Simulation summary

crystal  space group  case  functional  remark  result
O vacancy with 2 added F atoms near the amorphous HfO$_2$/amorphous InGaZn$_4$O$_7$ interface  -  at a depth of 1.0 Å in amorphous HfO$_2$ from interface 1  HSE06  one site in one model; shallow levels aren't counted  equilibrium charge state over the entire bandgap of amorphous InGaZn$_4$O$_7$ 0.00 e
SrTiO$_3$ perovskite with 1 Mg on Ti sites and 1 oxygen vacancy per 4 f.u.  -  unstressed, most stable arrangement identified, Pm space group, pseudo-cubic notation with a ≤ b ≤ c  PBEsol  not checked against measurements; the cell is polar, so this may be a frozen ferroelectric's response; omits the quantum motion that keeps real SrTiO3 non-polar; includes local shifts around the defects  P$_{ionic}$ from formal oxidation states 8.7 μC cm⁻²
H-covered Si(001)-2×1  -  reaction SiHSiH3(g) + H* → SiH2(SiH3)* (insertion in a surface bond) at a surface Ge atom next to Si, 2.36 nm² supercell  r2SCAN+rVV10  a structure isn't fully relaxed  difference in zero-point energy between the product and the separated reactants (product minus reactants) 0.12 eV
oxygen interstitial in the subsurface region of Ir(111)  -  1.7 O atoms/nm², lowest-energy site 2.15–4.3 Å below the surface  BEEF-vdW on rescaled rev-vdW-DF2 geometries  the same calculation in rev-vdW-DF2 missed its lab check on pure metals  absorption energy E$_{abs}$ (O from gaseous H$_2$O minus H$_2$, negative values exothermic) 4.62 eV; ΔE relative to on-surface O 4.00 eV
amorphous Si3N4 with 4.3 NH2 and 4.3 NH per nm²  -  (diethylamino)trimethylsilane adsorbed, 1.16 nm² cell  transition-state theory on ωB97M-V//r2SCAN+rVV10  not checked against measurements; one patch of a glass that a learned potential made; the slab has a lower form  k$_B$ T² d ln k$_{des}$/dT for molecular desorption at 250 °C 0.80 eV; log10 of the molecular desorption rate constant in s⁻¹ at 150 °C 8.5; log10 of the molecular desorption rate constant in s⁻¹ at 250 °C 10.4; log10 of the molecular desorption rate constant in s⁻¹ at 350 °C 11.6; log10 of the molecular desorption rate constant in s⁻¹ at 450 °C 12.4
amorphous InGaZnO$_4$ (a-InGaZnO$_4$)  -  O atom (neighbours Ga at 1.83 Å (which has 4 O), Ga at 1.89 Å (4 O), In at 2.16 Å (6 O)), defect-free quenched configuration #5, spectral broadening 1 eV, measured ZnO peak used as the energy calibration standard  LAK with a full core hole on r2SCAN geometries  not checked against measurements; a learned potential made the glass  O K-edge σ$_{abs}$ at peak 1 of 3 0.98 Mb; σ$_{peak}$ (O K-edge, 2nd of 3 peaks) 0.96 Mb; oxygen K-edge X-ray absorption cross section at peak 3 of 3 0.81 Mb
h-BN  P63/mmc  Sb on B's site  r2SCAN+rVV10 with HSE06 band edges  a charge may not be stable; an unsure finite-size correction; the host's gap may be too narrow  ε(+2/+1) − E$_v$ 0.17 eV; E$_c$ − ε(+2/+1) 5.35 eV
gaseous SiH3Cl⁺  -  doublet, cation of: chlorosilane  ωB97X-D3(BJ)  -  min. Si-H distance (centre to ligand) 1.466 angstrom; longest centre–ligand distance r$_{max}$(Si–H) 1.598 angstrom; Si–Cl interatomic distance 2.047 angstrom; smallest ∠(Cl–Si–H) 73 °; largest chlorine–silicon–hydrogen bond angle 114 °; min ∠H-Si-H 111 °
initially unpassivated aluminum (110) surface with oxygen adsorbed to an areal density of 17.8 atoms/nm²  -  0.90 nm² supercell  r2SCAN+rVV10  a rebuilt layer, which a real surface needn't reach; this method missed its lab check on level shifts  φ 4.21 eV; ΔΦ relative to the unmodified surface 0.03 eV
elementary step CH$_3$NH$_2$* + * → CH$_2$NH$_2$* + H* on tetragonal WSi$_2$(112) with Si termination  -  -  harmonic transition-state theory on optB88-vdW//rev-vdW-DF2  the same calculation in rev-vdW-DF2 missed its lab check on barriers  log10 of the forward rate constant in s⁻¹ at 200 °C -2.4; log10 of the forward rate constant in s⁻¹ at 300 °C 0.4; log10 of the forward rate constant in s⁻¹ at 400 °C 2.3; log10 of the reverse rate coefficient in s⁻¹ per surface site at 300 °C, for unit coverages of the reacting species -0.3; log10 of the reactive sticking coefficient at 300 °C -5.9
saturated AlN(10$\bar{1}$0) with one Al–NH$_2$ bond per topmost Al and one N–H bond per topmost N  -  band of the antisymmetric N-H stretch of weakly hydrogen-bonded NH2 bonded to Al (4 modes per cell) at the reacting site after the step N-H* + MoO2Cl2 → N-MoO2Cl* + HCl, 0.9 nm² surface cell  rev-vdW-DF2  the product may have lower forms  d$_{avg}$ of the bonds involved in the stretching mode 1.025 angstrom
elementary step *PF → *F + *P on Ru(0001)  -  -  RPBE//rev-vdW-DF2  not checked against measurements  reaction energy for separately adsorbed reactants and products 0.21 eV
InN  -  Fe interstitial defect, with Δμ_Fe = -0.05 eV relative to the elemental phase  r2SCAN with HSE06 band edges  an unsure finite-size correction; a lower state may be missing; not checked against measurements  energy of formation for net charge +3 with the electron chemical potential at the VBM -0.18 eV; energy of formation for net charge +2 with the electron chemical potential at the VBM -0.08 eV; defect formation energy E^f for a mid-gap Fermi level 0.60 eV
α-cristobalite SiO2(101) with 4.9 Si-CH3 per nm²  -  etch step (*O)3Si(CH3) + H2O(g) → (*O)3Si(OH) + CH4(g) (H2O replacing CH3), cell area 1.63 nm²  HSE06-D3(BJ)//r2SCAN+rVV10 with a CCSD(T) cluster correction  r2SCAN+rVV10 missed its lab check on barriers  E(TS) − E(adsorbed reactants) 2.54 eV; TS energy relative to isolated reactants 2.24 eV; reverse activation energy relative to the adsorbed products 3.52 eV; overall barrier height (greatest energy of any state above any preceding one, desorption steps included) 2.54 eV
amorphous In-Zn-O with In:Zn = 1:2  -  Zn atom (neighbours O at 2.00, 2.02, 2.16, 2.25 and 2.25 Å; H at 1.77 Å; nearest metal Zn at 2.88 Å; 1.77 Å from the defect) at an O vacancy holding two H (charge +1; as two H on metals; the missing O was bonded to 2 In and 2 Zn; nearest metals Zn at 1.9 Å, In at 2.1 Å, In at 2.3 Å, Zn at 3.0 Å and Zn at 3.4 Å)  LAK on r2SCAN geometries  a learned potential made the glass; this form is never the stable one in HSE06  s-projected atomic spin population (PAW sphere) -0.005 electrons; spin-up minus spin-down p occupancy of the atom's PAW sphere 0.002 electrons; d contribution to the atomic spin moment inside the PAW sphere 0.064 electrons
electron-induced loss of a singly charged chlorine cation from gas-phase TiF$_2$Cl leaving neutral TiF$_2$ and 2 free electrons  -  -  B2GP-PLYP-D3(BJ)//ωB97X-D3(BJ)  not checked against measurements  thermochemical threshold E$_{th}$(0 K) 17.65 eV
w-GaN:(Mg,O) with Mg substituting 4.17% of cations and O substituting 4.17% of anions  -  0 GPa, one Ga$_{46}$Mg$_2$N$_{46}$O$_2$ quasirandom supercell, spatially uniform +P to −P switching through P6_3/mmc  PBEsol  -  spontaneous polarization P$_s$ (half the switched charge along c) 130.5 μC cm⁻²
gaseous ScH  -  name: scandium monohydride  ωB97M-V//ωB97X-D3(BJ)  -  Sc 4s contribution to the orbital occupied by the extra electron at the optimized anion geometry 64 %; H 1s contribution to the orbital occupied by the extra electron at the optimized anion geometry 9 %; Sc 3d contribution to the orbital occupied by the extra electron at the optimized anion geometry 5 %; fraction of the excess-electron orbital not spanned by the occupied free-atom shells at the anion equilibrium geometry 23 %; r$_{rms}$ of the extra electron's orbital in the relaxed anion 2.8 angstrom
otherwise hydrogen-terminated Si(111) surface  -  reaction CH3* + H* → CH4(g) (recombinative desorption) at two neighbouring top atoms (Si-CH3 and Si-H), cell area 1.15 nm²  r2SCAN+rVV10  a state with two lone dangling bonds may have a lower, spin-polarized form  change in outward dipole moment per cell from the pre-reaction to the post-reaction surface (any gaseous product removed) -0.12 e Å
solid Ga(C8H19Sb)(tBu)3 (C8H19Sb has SMILES C[CH2][Sb]([CH2]C)[C](C)(C)C)  -  molecular crystal, space group P21/c, Z = 4 in the primitive cell  rev-vdW-DF2  -  d$_{avg}$(Ga–C) 2.058 angstrom; d$_{avg}$(Ga–Sb) 2.894 angstrom; min. intermol. C-H dist. 2.68 angstrom; shortest nonbonded H...H distance between molecules 2.17 angstrom; shortest nonbonded C...C distance between molecules 3.56 angstrom
unsupported (011) nanosheet comprising 8 cationic layers of orthorhombic Pca21-Hf$_{0.5}$Zr$_{0.5}$O$_2$  -  polar axis c, Hf and Zr in alternate planes, with 1 × (O replaced by NH) on each face per 37 Å² cell, faces named by its polarization as cut  r2SCAN+rVV10  not checked against measurements; the film left that phase as it relaxed, and what it became depends on the search  interlayer relaxation between cation layers 7 and 8 relative to the bulk (numbered from the positive polar surface) -34.0 %
HCl-adsorbed β-Ga$_2$O$_3$(010) (rearranged, initially clean, 7.3 molecules/nm²)  -  1.37 nm² supercell  HSE06//r2SCAN+rVV10  a rebuilt layer, which a real surface needn't reach  vacuum level shift relative to the unmodified surface, referenced to the electrostatic potential deep in the slab 0.17 eV
gas-phase reaction e + SnCl$_3$(OCH$_2$CF$_3$) → SnCl$_3$ + OCH$_2$CF$_3$⁺ + 2e with rearrangement of the cation  -  -  ωB97M-V//ωB97X-D3(BJ)  not checked against measurements  thermochemical threshold E$_{th}$(0 K) 10.93 eV
IrAl  Pm-3m  free-standing 0.43 nm thick (111) film, 5 atomic layers, both faces Al-terminated, 300 K, current along [10-1]  r2SCAN  not checked against measurements  ballistic-limit G/W (chemical potential shift Δμ = -0.2 eV) 5.14 G₀/nm; ballistic-limit G/W (chemical potential shift Δμ = -0.1 eV) 4.87 G₀/nm; ballistic-limit G/W (chemical potential shift Δμ = +0.1 eV) 3.08 G₀/nm; ballistic-limit G/W (chemical potential shift Δμ = +0.2 eV) 2.87 G₀/nm
a-SiCN:H with 39 at.% H (modeled as Si$_{36}$N$_{22}$C$_{28}$H$_{54}$)  -  reaction Si-CH3 + HBr → Si-Br + CH4 of one molecule with one Si-CH3 bond, lowest of all such bonds tested  r2SCAN on r2SCAN+rVV10 geometries  barely checked against measurements; the glass is a bond-switching model; probably about 0.2 eV too low, to judge by coupled cluster on molecules; a higher saddle may lie on the way  ΔE‡ (relative to the separated gas molecule and glass) 0.74 eV
gas-phase dissociation In(EtCp)Me2⁻ (rearranged) → In(EtCp)Me⁻ (rearranged) + CH3  -  -  ωB97M-V//ωB97X-D3(BJ)  not checked against measurements  energy change on dissociation at 0 K 1.27 eV
amorphous indium gallium zinc oxide with an atomic ratio of In:Ga:Zn = 1:2:1  -  O atom (neighbours Ga at 1.83 Å (which has 4 O), Zn at 1.95 Å (4 O), In at 2.21 Å (6 O), Zn at 2.26 Å (4 O); 2.95 Å from the defect) at an O vacancy (charge 0; the missing O was bonded to 1 In, 1 Ga and 1 Zn; nearest metals Ga at 1.6 Å, Zn at 1.8 Å, In at 2.0 Å, Zn at 3.4 Å and Ga at 3.5 Å), 1 eV broadening, energies calibrated against the measured ZnO peak  r2SCAN with a full core hole  not checked against measurements; a learned potential made the glass  O K-edge σ$_{abs}$ at peak 1 of 4 0.90 Mb; σ$_{peak}$ (O K-edge, 2nd of 4 peaks) 0.79 Mb; oxygen K-edge X-ray absorption cross section at peak 3 of 4 0.86 Mb; photoabsorption cross-section σ at O K-edge peak 4 of 4 0.92 Mb
amorphous In-Zn-O with In:Zn = 1:3  -  O atom (of a hydroxyl; neighbours Zn at 2.08 Å (which has 4 O), Zn at 2.09 Å (4 O), In at 2.32 Å (5 O); H at 0.974 Å; 0.97 Å from the defect) at an O vacancy holding two H (charge +2; as one H on metal and a hydroxyl; the missing O was bonded to 3 In and 1 Zn; nearest metals Zn at 2.1 Å, In at 2.1 Å, In at 2.2 Å, In at 2.7 Å and Zn at 2.8 Å)  HSE06 on r2SCAN geometries  such values missed their lab check; a learned potential made the glass  NQCC C_Q for ¹⁷O -5.84 MHz; electric-field-gradient (EFG) asymmetry η 0.37
Al3Ni  Pnma  off-center Cl on Ni's site  r2SCAN  not checked against measurements  relative formation energy of Cl (most stable site = 0) under extreme Al-rich conditions, at which a native defect forms at no energy cost 0.00 eV; relative formation energy of Cl (most stable site = 0) under extreme Ni-rich conditions, at which a native defect forms at no energy cost 1.93 eV; formation energy relative to the most stable Cl site, at the midpoint of the chemical potential range 0.63 eV
rutile SnO$_2$  #136  In replacing Sn, q = -1  r2SCAN  -  In off-site displacement Δr 0.00 angstrom
monoclinic HfO2  P21/c  interstitial Ti, net spin 1 μB at charge +1 and 0 μB at charge 0  DD-r2SCAN  the spin is unsure; such barriers missed their lab check, and real ones can be far lower  classical barrier for electron capture at charge state +1 (configuration-coordinate diagram) 0.02 eV; Marcus-theory energy barrier to electron capture, initial charge +1 0.01 eV
BOH adsorbed on the W(110) surface  -  -  rev-vdW-DF2  -  net atoms-in-molecules (AIM) charge of the adsorbate -0.44 e; adsorption-induced work function shift Δφ for a surface area of 1.14 nm² per adsorbate -0.10 eV; upper end of the adsorbate's harmonic vibrational spectrum 3670 cm-1